Computed values

| Formula | Space group | System | Theory | Remark | Result |
|---|---|---|---|---|---|
| Fe8GaN4 | I4/m | - | r²SCAN | - | N(E) within ~0.4 eV of E_F 0.702 states/eV per atom; spin polarization near the Fermi level -28.82 %; maximum local spin moment 2.624 μB |
| tetragonal Cd1 Pd5 Zn2 | P4₂/mmc | - | TM | - | N(E) within ~0.4 eV of E_F 0.365 states/eV per atom |
| orthorhombic Fe2 Ir1 Zn1 | Cmmm | 120-degree spiral spin configuration | r²SCAN | doubtful: it relaxed to a cell whose proportions differ from the given one's by over 8% | N(E) within ~0.4 eV of E_F 0.800 states/eV per atom; maximum local spin moment 3.009 μB; energy relative to the FM-initialized state 145.5 meV per Fe atom |
| monoclinic ordered Hf₁.₅Zr₀.₅O | C2/m | - | rMS-RPBEl | - | N(E) within ~0.4 eV of E_F 0.386 states/eV per atom |
| orthorhombic Au4 In3 Sb1 | Pmmm | - | PBEsol | doubtful: it relaxed to a cell whose proportions differ from the given one's by over 8% | N(E) within ~0.4 eV of E_F 0.414 states/eV per atom; total energy with respect to the I4/mmm-ordered phase 3.102 meV per atom |
| orthorhombic Al6 Rh5 Ru1 | Cmmm | - | r²SCAN | - | N(E) within ~0.4 eV of E_F 0.164 states/eV per atom; VRH shear modulus G 128.3 GPa; Hill-averaged Young's modulus 321.6 GPa; polycrystalline Poisson's ratio ν (Hill average) 0.253; longitudinal wave speed c_L in a polycrystal 6.895 km/s; speed of sound (shear waves, polycrystal) 3.964 km/s |
| rhombohedral Co4 Rh1 S8 V1 | R3m | - | HSE06 | - | N(E) within ~0.4 eV of E_F 0.357 states/eV per atom |
| cubic Pt1 S1 Sb1 | P2₁3 | - | PBEsol | - | N(E) within ~0.4 eV of E_F 0.424 states/eV per atom |
| triclinic C₁₀H₆Br₂AgI₄N₂ | P-1 | under an applied pressure of 1 GPa | PBEsol+D3(BJ) | doubtful: the average over energy may be far from the value at the Fermi level itself, and can even change the other way | N(E) within ~0.4 eV of E_F 0.114 states/eV per atom |
| hexagonal Au1 Mn3 Ti2 | P6₃/mmc | - | PBEsol | - | N(E) within ~0.4 eV of E_F 1.010 states/eV per atom; VRH shear modulus G 71.20 GPa; Hill-averaged Young's modulus 192.5 GPa; second-order elastic constant C11 329.7 GPa; second-order elastic constant C12 182.2 GPa; second-order elastic constant C13 157.3 GPa |
| orthorhombic Al5 Fe3 | Cmmm | - | r²SCAN | - | N(E) within ~0.4 eV of E_F 0.500 states/eV per atom; spin polarization near the Fermi level -34.39 %; maximum local spin moment 1.771 μB |
| trigonal Mo3 S2 Se6 Sn1 | P3m1 | - | HLE17 | - | N(E) within ~0.4 eV of E_F 0.216 states/eV per atom |
| trigonal Mo2 O8 W1 | P-3m1 | ε_biax = +3% in the (001) plane | HSE06 | - | N(E) within ~0.4 eV of E_F 0.227 states/eV per atom |
| cubic zirconium dodecaboride | Fm-3m | ε_biax = -1% in the (001) plane | OFR2 | - | N(E) within ~0.4 eV of E_F 0.100 states/eV per atom; strain energy 2.694 meV per atom; avg. in-plane stress (+ = tension) -5.250 GPa |
| tetragonal Al1 Co1 Cu6 | P4/mmm | - | SOGGA | - | N(E) within ~0.4 eV of E_F 0.517 states/eV per atom; maximum local spin moment 1.230 μB |
| orthorhombic Mo1 S8 V2 | Cmm2 | under an applied pressure of 1.5 GPa | rev-vdW-DF2 | - | N(E) within ~0.4 eV of E_F 0.366 states/eV per atom |